Computed values

Crystal; Space group; System; Theory; Result
RbLiO; F-43m; -; PBEsol; "lowest zone-center optical phonon frequency (negative if imaginary) 95.02 cm^-1; direction-averaged optical dielectric constant 3.562; onset of the high-absorption region (α ≥ 10/μm) 2.998 eV; optical reflectivity at a wavelength of 589 nm 13.17 %; n at 589 nm 2.139; extinction coefficient κ (λ = 589 nm) 0.000"
MoGeAs; P3212; -; MACE-MPA-0 (machine-learned potential); lowest zone-center optical phonon frequency (negative if imaginary) -29.05 cm^-1
monoclinic TaBiBa2O6; -; -; r2SCAN; "lowest zone-center optical phonon frequency (negative if imaginary) 57.26 cm^-1; direction-averaged optical dielectric constant 5.138; long-wavelength index of refraction (isotropic average) 2.267"
ScIr2Ga; Fm-3m; -2% biaxial strain in the (110) plane; HSE06; lowest zone-center optical phonon frequency (negative if imaginary) 164.0 cm^-1